Simulation summary

- amorphous InGaZnO4 of low density (5.24 g/cm³), O atom (bonded to 1 Ga and 2 Zn; 2.76 Å from the defect) at an O vacancy (charge +2; the missing O was bonded to 1 In and 3 Zn; nearest metals In at 2.2 Å, Zn at 2.3 Å, Zn at 2.4 Å, Zn at 2.5 Å and Ga at 3.6 Å): DFT (r2SCAN) (remark: such values missed their lab check; a learned potential made the glass; includes a lasting rearrangement of the glass) oxygen-17 quadrupolar coupling C_Q 6.04 MHz, EFG asymmetry parameter η 0.30